{"formula": "otherwise clean Si(001)-2×1 under −1.5% in-plane strain", "case": "reaction SiH2Cl* → SiH2* + Cl* (decomposition of an adsorbed fragment; the group's Cl moves to a surface Si atom that is three or more bonds from its site, and its Si atom bonds to a surface Si atom that is two bonds from its site) at the two atoms of one dimer (Si-SiH2Cl and Si-Cl), 2.29 nm² surface cell", "xc": "r²SCAN+rVV10", "remark": "a state with two lone dangling bonds may have a lower, spin-polarized form", "ΔE_ZPE of the reaction [eV]": 0.01}